DFT results

hybrid DFT (HSE06) predicts that an iron-for-yttrium substitution in cubic Y$_{2}$O$_{3}$ (8a site, CN = 6 (O), d$_{avg}$ = 2.28 Å) (remark: this charge state isn't settled) has a d$_{NN}$(Fe–O) at q = +3 of 1.84 Å and a displacement of Fe from the lattice site in charge state +3 of 0.39 Å. ωB97M-V//ωB97X-D3(BJ) gives the gas-phase reaction HfCpCl3 + cyclo[OSiH2OSiH2OSiH2] → Hf(OSiH2OSiH2OSiH2(cyclo[CHCHCHCHCH]))Cl3 (second reactant: a molecular model of a siloxane ring of three Si; surface modeled: silica) (remark: not checked against measurements; another of the model's groups binds in the highest saddle, which may lie too low) a 298 K activation enthalpy for the singlet channel measured from the separated-reactant asymptote of 147.0 kJ/mol. PBEsol on HSE06 geometries predicts that the antimony–tellurium complex (Sb$_{\mathrm{Si}}$–Te$_{\mathrm{Si}}$) in c-Si (charge 0, spin 1/2, about C3v symmetry, nucleus: Si with 4 Si at 2.35 to 2.36 Å, 3.87 Å from the atom with the most spin, mean of 3 alike) (remark: the cell is far too small for this state; the isotropic part lacks core polarization) has an isotropic HFCC of ²⁹Si of -5.98 MHz and an anisotropic ²⁹Si hyperfine constant b (A∥ = a + 2b) of -0.65 MHz. PBEsol on r2SCAN+rVV10 geometries predicts that a freestanding (001)-oriented monoclinic Hf$_{0.5}$Zr$_{0.5}$O$_{2}$ (P21/c) thin film with a thickness of 6 cation layers (Hf and Zr in alternate planes, 2×1 cell, bare, doped with 1 Si for Hf per 53 Å² cell, dopants in the outermost cation layer at the face with the lower vacuum level before doping) (remark: the same calculation in r2SCAN+rVV10 missed its lab check; includes a lasting rearrangement of the host) has a segregation energy relative to the film center (negative = favorable) of -1.732 eV per Si. r2SCAN+rVV10 with HSE06 band edges gives a rhenium-for-aluminum substitution in cubic AlSb a lower end of the stable charge-state range of -1 e. HSE06 on r2SCAN geometries gives a Ga atom (bonded to 5 O; 3.70 Å from the defect) at an O vacancy holding two H (charge 0; as two H on metals; the missing O was bonded to 3 Ga; nearest metals Ga at 1.7 Å, Ga at 1.9 Å, Ga at 2.1 Å, Zn at 2.9 Å and Ga at 3.0 Å) in gallium zinc oxide (amorphous, 5 Ga per 1 Zn) (remark: such values missed their lab check; a learned potential made the glass) a C_Q (e²qQ/h) of ⁷¹Ga of -16.8 MHz. harmonic transition-state theory on r2SCAN+rVV10//rev-vdW-DF2 predicts that CH$_{3}$C(CH$_{3}$)N(ads) → CH$_{3}$CCH$_{3}$(ads) + N(ads) on Al-terminated Ni$_{2}$Al$_{3}$(10$\bar{1}$1) (remark: the same calculation in rev-vdW-DF2 missed its lab check on barriers) has a log₁₀ of the forward rate constant k$_{f}$ (s⁻¹) at 200 °C of 6.6, a log₁₀ of the forward rate constant k$_{f}$ (s⁻¹) at 300 °C of 7.9, a log₁₀ of the forward rate constant k$_{f}$ (s⁻¹) at 400 °C of 8.9 and a log10 of the reverse rate constant in s⁻¹ at 300 °C, per site at unit coverages of -0.7. r2SCAN+rVV10//rev-vdW-DF2 predicts that the reaction 1/2 [CoCl2]2(g) + 3 SiH3CH3(g) → CoSi2(s) + SiCl2(g) + 9/2 H2(g) + 3 CH3(g) (remark: this method missed its lab check, putting depositions too far uphill) has an electronic energy change of the reaction, ΔE of 4.52 eV, a reaction free energy ΔG(T = 200 °C, p$_{i}$ = 1 bar for each gas) of 1.20 eV, a reaction free energy ΔG(T = 300 °C, p$_{i}$ = 1 bar for each gas) of 0.61 eV and a reaction free energy ΔG(T = 400 °C, p$_{i}$ = 1 bar for each gas) of 0.02 eV. LAK ΔSCF on r2SCAN geometries predicts that an O atom (neighbours Ga at 1.97 Å (which has 4 O), Zn at 1.98 Å (3 O), Zn at 1.99 Å (4 O), Zn at 2.09 Å (3 O); 2.62 Å from the defect) at an O vacancy holding one H (charge +1; as H on metal; the missing O was bonded to 1 Ga and 3 Zn; nearest metals Ga at 1.8 Å, Zn at 2.0 Å, Zn at 2.5 Å, Zn at 2.7 Å and Ga at 3.2 Å) in gallium zinc oxide (amorphous, 1 Ga per 5 Zn) (remark: not checked against measurements; a learned potential made the glass; without the cell's charged background, about 0.2 eV higher per unit of positive charge) has a ΔBE(O 1s) relative to the O mean in the defect-free film of 0.86 eV. LC-ωPBE-D3(BJ)/SMD//B3LYP-D4 predicts that H$_{3}$O⁺ attack on SiH$_{2}$(OH)-SiH$_{3}$ (a molecular model of silicon) in water with hydrolysis of the Si–Si bond (explicit solvation by 3 extra waters, 1 molar etchant, direct channel, not via an adduct) (remark: this method missed its lab check; probably too high, as the hydronium must stay beside the bond) has a free energy of the pre-reaction complex with respect to the isolated reactants at 25 °C of 32.2 kJ/mol, a Gibbs free energy of the transition state (Si–O formation, Si–Si cleavage and 3 H transfers) relative to the separated reactants at 25 °C of 168.4 kJ/mol and a ΔG(separated reactants → product complex) at 25 °C of -55.5 kJ/mol. r2SCAN on HSE06 geometries predicts that the nitrogen–tantalum complex (N$_{\mathrm{O}}$–Ta$_{\mathrm{Hf}}$) in polar orthorhombic HfO$_{2}$ (Pca2$_{1}$) (charge +1, spin 1/2, on the O site with 3 Hf at a mean 2.10 Å, about C1 symmetry, nucleus: Ta with 1 N at 2.00 Å and 6 O at 2.02 to 2.15 Å, part of the defect, 2.0 Å from the atom with the most spin) (remark: the electron may be partly the host's own) has a N↑ − N↓ in the atom's Voronoi cell of -0.013 electrons. ωB97M-V/C-PCM//B3LYP-D4 gives H$_{3}$PO$_{4}$-mediated Sn–O bond scission in aqueous Sn(OH)$_{3}$-OSn(OH)$_{2}$CH$_{3}$ (a molecular model of a tin-oxo photoresist) (pathway with the entering group first bound to the metal, at 1 M etchant with 3 more explicit waters) (remark: this method missed its lab check; includes the metal's uptake of water; the metal may hold too few waters; forms with a further bridge, which can be much lower, were left out) a free energy of the pre-reaction complex with respect to the isolated reactants at 25 °C of -57.9 kJ/mol, a first transition-state free energy referenced to the reactants at infinite separation (tin–oxygen bond formation, 25 °C) of -40.6 kJ/mol and a ΔG(separated reactants → product complex) at 25 °C of -91.0 kJ/mol. transition-state theory with Eckart tunneling on PBE0-D3(BJ)//ωB97X-D3(BJ) predicts that the protolysis of cyclopentadienyl(nitrosyl)nickel by N$_{2}$H$_{4}$ in the gas phase, giving Ni(NH$_{2}$NH)(NO) and cyclopentadiene (remark: the same calculation in ωB97M-V missed its lab check on rates; spin-contaminated) has a log10 of the high-pressure-limit rate constant (cm³ molecule⁻¹ s⁻¹) at 100 °C of -30.5, a log10 of the high-pressure-limit rate constant (cm³ molecule⁻¹ s⁻¹) at 200 °C of -26.7, a log10 of the high-pressure-limit rate constant (cm³ molecule⁻¹ s⁻¹) at 300 °C of -24.3 and a log10 of the high-pressure-limit rate constant (cm³ molecule⁻¹ s⁻¹) at 400 °C of -22.6. DFT (r2SCAN) predicts that vanadium (V, which isn't a vacancy) on Hf's site in HfSiO4 (I41/amd) (charge +1) (remark: such values missed their lab check; the frozen core may make Si's shifts 10 to 20% too large) has an initial-state contribution to the Si 2p XPS binding-energy shift from the pristine crystal, averaged over 2 atoms 3.0 Å from the defect centre of 0.38 eV and an initial-state contribution to the Si 2p XPS binding-energy shift from the pristine crystal, averaged over 4 atoms 3.5 Å from the defect centre of 0.51 eV. r2SCAN ΔSCF on r2SCAN+rVV10 geometries gives a surface O atom (bonded to Si and Ge; 1.3 Å below the adsorbate-free surface's top heavy atom) beside reacted F2 (split into 2 × F (on Si)) on Si0.5Ge0.5(100), with OH on each dimer's Si and H on its Ge, on alternate sides of the row (coverage 0.82 per nm²) (remark: one random arrangement of the alloy; other products may be lower) an O 1s binding energy (referenced to the vacuum level of the adsorbate-free surface, calibrated to one measured line) of 535.21 eV. DFT (r2SCAN) gives the bismuth–carbon complex (Bi$_{\mathrm{Ge}}$–C$_{\mathrm{Ge}}$) in diamond-cubic Ge (Fd$\bar{3}$m) (at the measured lattice, charge 0, C3v symmetry, atom: the defect's C, with 3 Ge and 1 Bi as neighbours) (remark: the cell may be too small) a largest eigenvalue of the on-site force-constant matrix (all other atoms held fixed) of 12.7 eV/Å², a second-largest eigenvalue of the single-atom Hessian (all other atoms frozen) of 12.6 eV/Å² and a self-force constant along the softest principal axis with the rest of the lattice frozen of 3.90 eV/Å².